Compound & Space group & Method & Result \\
\hline
Mn$_{3}$OF$_{8}$ & #2 & r2SCAN+U shifted to the HSE06 gap & real part of the refractive index at 589 nm with the electric field 53° off the b axis 1.84; refractive index at 589 nm at 40° to the c axis 2.05; refractive index at 589 nm in a direction 48° from the a axis 2.19 \\
Ta$_{2}$VMo & #123 & DFT (r2SCAN) & nearest-neighbour bond length d(Ta–Mo) 2.77 Å; nearest-neighbour bond length d(Ta–V) 2.78 Å \\
Mo$_{2}$Ir$_{5}$Pd & #38 & DFT (r2SCAN) & formation enthalpy -0.25 eV atom⁻¹ \\
SrCa$_{3}$N$_{2}$Br$_{2}$ & #6 & DFT (r2SCAN) & conduction-band effective mass 0.65 m₀ \\
C$_{12}$H$_{16}$N$_{4}$NiO$_{4}$S & #15 & r2SCAN+rVV10 & Curie–Weiss θ 0.090 K \\
Ca$_{5}$BiP$_{2}$ & #140 & r2SCAN+rVV10 & zz component of the Bi electric-field-gradient tensor in its principal axis system -8.64 ×10²¹ V/m²; EFG asymmetry (Bi) 0.00; abs(C$_{Q}$) for Bi 88.2 MHz; highest nuclear quadrupole resonance frequency of bismuth 14.7 MHz; zz component of the P electric-field-gradient tensor in its principal axis system -1.79 ×10²¹ V/m²; EFG asymmetry (P) 0.11 \\
TiMo$_{2}$Sn & #40 & DFT (r2SCAN) & mean atoms-in-molecules (AIM) charge on Ti 1.18 e; mean atoms-in-molecules (AIM) charge on Mo -0.24 e; mean atoms-in-molecules (AIM) charge on Sn -0.71 e \\
Sc$_{2}$CuGe$_{2}$ & #127 & DFT (r2SCAN) & λ at the reflectance dip 410 nm; R at the reflectance dip 40 % \\
Sc$_{6}$Ni$_{2}$Sn & #71 & DFT (r2SCAN) & average QTAIM atomic volume of Sc 15.2 Å³; average QTAIM atomic volume of Ni 26.2 Å³; average QTAIM atomic volume of Sn 40.6 Å³ \\
Y$_{2}$CoGa & #38 & DFT (r2SCAN) & atomic volume 22.3 Å^3/atom \\
Au$_{2}$Zn$_{8}$In & #12 & DFT (r2SCAN) & product of resistivity and electron mean free path along the least favourable axis 17.9 ×10⁻¹⁶ Ω m² \\
Sc$_{2}$CuZn & #225 & DFT (r2SCAN) & intensity reflection coefficient at 450 nm 41 %; intensity reflection coefficient at 550 nm 39 %; intensity reflection coefficient at 633 nm 43 %; intensity reflection coefficient at 650 nm 43 % \\
Zr$_{2}$RhIr & #63 & DFT (r2SCAN) & 4d orbital population per Zr atom (occupied states) 2.9; barycentre of the filled part of the Zr 4d band referenced to the Fermi energy -2.97 eV; 4d orbital population per Rh atom (occupied states) 8.3; barycentre of the filled part of the Rh 4d band referenced to the Fermi energy -3.00 eV; 5d orbital population per Ir atom (occupied states) 8.0; barycentre of the filled part of the Ir 5d band referenced to the Fermi energy -3.28 eV \\
VCoB$_{3}$ & #63 & DFT (r2SCAN) & zz component of the V electric-field-gradient tensor in its principal axis system 1.14 ×10²¹ V/m²; EFG asymmetry (V) 0.75; abs(C$_{Q}$) for V 1.44 MHz; highest nuclear quadrupole resonance frequency of vanadium 0.290 MHz; zz component of the Co electric-field-gradient tensor in its principal axis system -1.21 ×10²¹ V/m²; EFG asymmetry (Co) 0.44 \\
ZnGaAl$_{4}$ & #63 & DFT (r2SCAN) & mean atoms-in-molecules (AIM) charge on Zn -0.65 e; mean atoms-in-molecules (AIM) charge on Ga -0.91 e; mean atoms-in-molecules (AIM) charge on Al 0.39 e \\
Li3InRh2O6 & C2/m & DFT (r2SCAN) & average QTAIM atomic volume of Li 3.1 Å³; average QTAIM atomic volume of In 11.2 Å³; average QTAIM atomic volume of Rh 11.8 Å³; average QTAIM atomic volume of O 12.4 Å³ \\
Mn$_{3}$Pt$_{12}$Si & #123 & DFT (r2SCAN) & average QTAIM atomic volume of Mn 9.6 Å³; average QTAIM atomic volume of Pt 16.5 Å³; average QTAIM atomic volume of Si 10.4 Å³ \\
Ba(ClO4)2 & Fddd & DFT (r2SCAN) & nearest-neighbour bond length d(Cl–O) 1.43 Å; nearest-neighbour bond length d(Ba–O) 2.92 Å \\
BaNdZn$_{3}$GaO$_{7}$ & #186 & DFT (r2SCAN) & elastic stiffness C11 182 GPa; elastic stiffness C12 113 GPa; elastic stiffness C13 90.8 GPa; elastic stiffness C33 164 GPa; elastic stiffness C44 36.6 GPa \\
YRh$_{5}$Si$_{2}$ & #71 & DFT (r2SCAN) & intensity reflection coefficient at 450 nm 54 %; intensity reflection coefficient at 550 nm 57 %; intensity reflection coefficient at 633 nm 59 %; intensity reflection coefficient at 650 nm 60 % \\
Sr$_{5}$Mg$_{4}$In$_{4}$ & #87 & DFT (r2SCAN) & nearest-neighbour bond length d(Mg–In) 2.99 Å; nearest-neighbour bond length d(Sr–In) 3.46 Å \\
CaZn17Al & R3m & DFT (r2SCAN) & bare Drude plasma energy 5.05 eV; minimum principal-axis bare plasma energy ħω_p,min 4.99 eV; first (lowest) plasmon energy 12.02 eV; negative of the ratio of the real to the imaginary part of the permittivity at 633 nm 0.77; percentage of solar radiation absorbed by an opaque slab 21 %; daylight transmittance of a 10 nm film 12 % \\
Sc3CoAl3Sn2 & P-62m & DFT (r2SCAN) & bare Drude plasma energy 3.04 eV; minimum principal-axis bare plasma energy ħω_p,min 2.89 eV; first (lowest) plasmon energy 15.11 eV; percentage of solar radiation absorbed by an opaque slab 50 %; daylight transmittance of a 10 nm film 21 %; hyperbolic spectral bandwidth Δ(ħω) 0.00 eV \\
Rb$_{2}$Co$_{2}$RhS$_{4}$ & #69 & DFT (r2SCAN) & on-site magnetic moment m_Co 1.17 μB; on-site magnetic moment m_Rh 0.44 μB; on-site magnetic moment m_S 0.04 μB \\